Computed values

formula, case, functional, remark, result
surface step CH2C* + O* → CHC* + OH* on the (100) face of iridium, -, optB88-vdW//rev-vdW-DF2, not checked against measurements, "surface reaction energy ΔE, each adsorbate in its own cell -0.34 eV"
amorphous HfO2 with 6.7 F per nm², "etch step *HfF4 + HF(g) → *HfF4-F + H (on 1 O), where F is shared with Hf (HF splitting its H-F bond), at a site where one Hf atom starts bonded to O at 1.96, O at 2.03, O at 2.03, F at 2.16, F at 2.18, F at 2.25, F at 2.43 Å, 1.19 nm² cell", r2SCAN+rVV10, "not checked against measurements; one patch of a glass that a learned potential made; one site of one small amorphous model; other bonds change too; the product isn't quite the equation's; the surface is metastable, as it has a lower form", reaction energy from the separated reactants to the product -1.00 eV
the reaction AlH(CH3)2* → Al(CH3)2* + H* on Al/Ni-terminated NiAl(110) precovered with 7.5 Cl per nm², 0.94 nm² cell, RPBE//rev-vdW-DF2, "this method puts whole depositions too far uphill; the layer rearranges into a higher form than its reference, and a lower one may exist", "surface reaction energy ΔE, each adsorbate in its own cell -0.18 eV"
a-SiO2 with 4.1 surface OH sites per nm², "etch step (*O)3SiF + ClF3(g) → (*O)2SiF2 + *OClF2 (ClF3 breaking the Si-O back bond), at the Si that starts bonded to F at 1.59, O at 1.60, O at 1.61 and O at 1.63 Å, whose 1.63 Å bond breaks, 1.45 nm² cell", rev-vdW-DF2//r2SCAN+rVV10, "not checked against measurements; one patch of a glass that a learned potential made; one site of one small amorphous model; the reference surface relaxed to a lower form; the surface is metastable, as it has a lower form", reaction energy ΔE at the best site identified (product minus isolated reactants) -2.11 eV